Computed values

Calculations on SiH2 adsorbed on Si-terminated IrSi(011) (axes b < a < c) with optB88-vdW//rev-vdW-DF2 (remark: the same calculation in rev-vdW-DF2 missed its lab check; some starts fell apart, so it may be short-lived) yield a formation energy (against SiH4(g) and H2(g)) of -1.22 eV.

Calculations on reacted iPrOH (split into C3H7O (on Si) and H (on O)) on dehydrated a-SiO2 (strained, exposed Si sites, 1.4 free OH nm⁻²) (adsorbed at a surface density of 0.69 × 10¹⁴ per cm²) with r²SCAN on r²SCAN+rVV10 geometries (remark: one small patch, and a learned potential made the glass; the surface is metastable, as it has a lower form; other products may be lower) yield a shift of the vacuum level by the adsorbate (relative to the adsorbate-free surface) of -0.58 eV.

With RPBE//r²SCAN+rVV10, we obtain for the etch step (*Si)GeI3 + H(g) → *Si• + GeHI3(g) (H• breaking the last Ge-Si back bond, from the Ge side) on Si(111) capped by a monolayer of H, one on each topmost Si (in-plane supercell area: 1.15 nm2) (remark: r2SCAN+rVV10 missed its lab check on barriers; semilocal DFT tends to lower or remove radicals' barriers) an activation barrier (from the adsorbed state) of 0.19 eV and a transition-state energy (relative to the separated reactants) of 0.28 eV.

With r²SCAN-D4//PBE0-D3(BJ), we obtain for the gas-phase reaction TiCp2(OiPr)2 → TiCp2(OiPr) + OiPr (remark: not checked against measurements) a bond dissociation enthalpy at 298 K of 287.5 kJ/mol.